Simulation summary

r²SCAN run on Al₂TaTi₅ in Pbam finished: mean Bader basin volume V_Bader of Ti = 13.6 Å³, mean Bader basin volume V_Bader of Ta = 24.7 Å³, mean Bader basin volume V_Bader of Al = 20.1 Å³
r²SCAN run on Ni₂CrB₄ in Immm finished: mean Bader basin volume V_Bader of Cr = 8.0 Å³, mean Bader basin volume V_Bader of Ni = 9.1 Å³, mean Bader basin volume V_Bader of B = 7.2 Å³
r²SCAN run on Al₇Mg₆ in R-3m finished: mean Bader basin volume V_Bader of Mg = 8.9 Å³, mean Bader basin volume V_Bader of Al = 27.3 Å³
r²SCAN+rVV10 run on La₄GeBi₂ in I-42d finished: mean Bader basin volume V_Bader of La = 26.1 Å³, mean Bader basin volume V_Bader of Ge = 36.7 Å³, mean Bader basin volume V_Bader of Bi = 43.3 Å³
r²SCAN run on VZrB₃ in Cmcm finished: mean Bader basin volume V_Bader of Zr = 11.1 Å³, mean Bader basin volume V_Bader of V = 9.9 Å³, mean Bader basin volume V_Bader of B = 9.4 Å³
r²SCAN+rVV10 run on GaGdBa₂S₅ in P-1 finished: mean Bader basin volume V_Bader of Ba = 26.2 Å³, mean Bader basin volume V_Bader of Gd = 16.9 Å³, mean Bader basin volume V_Bader of Ga = 11.8 Å³, mean Bader basin volume V_Bader of S = 31.1 Å³
r²SCAN+rVV10 run on UNI in P4/nmm finished: mean Bader basin volume V_Bader of U = 19.1 Å³, mean Bader basin volume V_Bader of N = 12.0 Å³, mean Bader basin volume V_Bader of I = 40.9 Å³
r²SCAN run on NpScSr₂S₆ in P2₁/c finished: mean Bader basin volume V_Bader of Sr = 19.0 Å³, mean Bader basin volume V_Bader of Sc = 10.2 Å³, mean Bader basin volume V_Bader of Np = 17.9 Å³, mean Bader basin volume V_Bader of S = 29.8 Å³